First-principles data

compound; case; theory; remark; result
amorphous SiO2 with 4.1×10¹⁴ OH/cm²; "H2O adsorbed on a full inhibitor layer of pivalic acid (bound by tBuCOOH + OH* → C5H9O2* + H2O; 2.8 per nm²), 1.45 nm² supercell"; transition-state theory on optB88-vdW//r²SCAN+rVV10; "r2SCAN+rVV10 missed its lab check on layers' densities and losses; one patch of a glass that a learned potential made; the slab has a lower form"; "molecular desorption activation energy from the local Arrhenius slope at 250 °C 0.44 eV; log10 of the molecular desorption rate constant in s⁻¹ at 150 °C 9.3; log10 of the molecular desorption rate constant in s⁻¹ at 250 °C 10.3; log10 of the molecular desorption rate constant in s⁻¹ at 350 °C 11.0; log10 of the molecular desorption rate constant in s⁻¹ at 450 °C 11.4"
bare molybdenum(110); "H2 adsorbed on a full inhibitor layer of hexafluoroacetylacetone (enol) (bound by Hhfac → C5HO2F6* + ½ H2; 2.6 per nm²), 1.54 nm² supercell"; optB88-vdW//r²SCAN+rVV10; r2SCAN+rVV10 missed its lab check on layers' densities and losses; E_ads of the molecule (negative = bound) -0.30 eV